Simulation summary

| formula | space group | theory | lowest optical phonon at the zone centre (negative if imaginary) [cm⁻¹] |
|---|---|---|---|
| InAl2 | C2/m, monoclinic | GGA-PBEsol | 41.29 |
| cubic antiperovskite La3AlN | - | GGA-PBEsol | 73.73 |